ZnAl in No. 123, (110)-oriented surface, slab thickness = 6.0 Å | GGA-PBEsol | surface formation energy 1.09 J m-2
MgPb4Se5 in No. 12, (110)-oriented surface, slab thickness = 12.0 Å | optPBE-vdW (remark: doubtful: it includes the strain energy of another functional's geometry) | surface formation energy 0.49 J m-2